Computed values

## NiCu2Zn9 (P-1, No. 2)
DFT (r2SCAN) results
nickel 3d density of states at the Fermi energy per eV per nickel atom: 0.38
copper 3d density of states at the Fermi energy per eV per copper atom: 0.055
zinc 3d density of states at the Fermi energy per eV per zinc atom: 0.006

## CaMg7Ni5 (Imm2, No. 44)
DFT (r2SCAN) results
calcium 3d density of states at the Fermi energy per eV per calcium atom: 0.50
nickel 3d density of states at the Fermi energy per eV per nickel atom: 0.55

## Y8BiAs3Te4 (R-3m, No. 166)
r2SCAN+rVV10 results
yttrium 4d density of states at the Fermi energy per eV per yttrium atom: 0.62
bismuth 6s density of states at the Fermi energy per eV per bismuth atom: 0.003
bismuth 6p density of states at the Fermi energy per eV per bismuth atom: 0.094
arsenic 4s density of states at the Fermi energy per eV per arsenic atom: 0.005
arsenic 4p density of states at the Fermi energy per eV per arsenic atom: 0.054
tellurium 5s density of states at the Fermi energy per eV per tellurium atom: 0.003

## Y2Zr3Ni2 (C2/m, No. 12)
DFT (r2SCAN) results
yttrium 4d density of states at the Fermi energy per eV per yttrium atom: 1.03
zirconium 4d density of states at the Fermi energy per eV per zirconium atom: 1.14
nickel 3d density of states at the Fermi energy per eV per nickel atom: 0.40

## Cu5Al3 (Cmmm)
DFT (r2SCAN) results
copper 3d density of states at the Fermi energy per eV per copper atom: 0.054
aluminum 3p density of states at the Fermi energy per eV per aluminum atom: 0.24

## ordered Hf0.5Zr0.5Zn (P4/mmm, No. 123)
DFT (r2SCAN) results
hafnium 5d density of states at the Fermi energy per eV per hafnium atom: 0.30
zirconium 4d density of states at the Fermi energy per eV per zirconium atom: 0.32
zinc 3d density of states at the Fermi energy per eV per zinc atom: 0.005

## Ni6GaGe (Fm-3m, No. 225)
DFT (r2SCAN) results
nickel 3d density of states at the Fermi energy per eV per nickel atom: 0.76
gallium 4s density of states at the Fermi energy per eV per gallium atom: 0.091
gallium 4p density of states at the Fermi energy per eV per gallium atom: 0.10
germanium 4s density of states at the Fermi energy per eV per germanium atom: 0.010
germanium 4p density of states at the Fermi energy per eV per germanium atom: 0.095

## antiperovskite Sr3SnO (Pm-3m, No. 221)
r2SCAN+rVV10 results
strontium 4d density of states at the Fermi energy per eV per strontium atom: 0.003
tin 5s density of states at the Fermi energy per eV per tin atom: 0.00
tin 5p density of states at the Fermi energy per eV per tin atom: 0.006
oxygen 2p density of states at the Fermi energy per eV per oxygen atom: 0.00